formula  space group  system  theory  remark  result  expt.
indium antimonide-IV  Cmcm, orthorhombic  point defect Si_In (site 1 of 2), 1 in 12  WC  doubtful: it includes the strain energy of another functional's geometry  substitutional energy 0.92 eV  -
copper germanium selenide  Cmc21, orthorhombic  -  MACE-MPA-0 (machine-learned potential)  -  Voigt–Reuss–Hill shear modulus 20.16 GPa; aggregate Young's modulus Y (VRH) 53.86 GPa; ω_max(Γ) of the simulation cell 239.4 cm^-1; Hill-averaged Poisson ratio 0.336; polycrystalline longitudinal elastic wave velocity vl 3.874 km s⁻¹; isotropic aggregate VS 1.927 km s⁻¹  Cu2GeSe3 (Imm2): transverse speed of sound 2.41 km/s (298 K, ultrasonic); Cu2GeSe3 (high-temperature cubic, F-43m): longitudinal speed of sound 4.02 km/s (polycrystal, ultrasonic)